Compound; Case; Method; Remark; Ta 4f7/2 XPS peak position on a Fermi-referenced binding-energy scale calibrated with one measured line [eV]
bare cubic TaN(100), distorted; "surface Ta atom (bonded to 5 N, and to O of the adsorbate; 0.5 Å below the adsorbate-free surface's top heavy atom) beside reacted acetic acid (split into C2H3O (on Ta) and OH (on Ta)), coverage 0.65 per nm²"; PBEsol ΔSCF on r²SCAN+rVV10 geometries; "its lab check passed, but had no case like this; the thin slab distorts; the surface is metastable, as it has a lower form; the slab is probably too thin, so it may be 0.4 eV off; its calibration, in a metal, may not carry over; other products may be lower"; 24.17